Computed values

HSE06 hybrid DFT gives interstitial Ti in PbTi2O6 in C2/m (remark: further charges may be stable) a (4+/3+) defect level above the top of the valence band of 2.07 eV, a (4+/3+) defect level below the bottom of the conduction band of 0.15 eV, a (3+/2+) defect level above the top of the valence band of 2.14 eV, a (3+/2+) defect level below the bottom of the conduction band of 0.09 eV, a (2+/+) defect level above the top of the valence band of 2.19 eV and a (2+/+) defect level below the bottom of the conduction band of 0.04 eV.
r2SCAN meta-GGA gives InGa3O6 in Cm a V/N of 11.7 Å³/atom.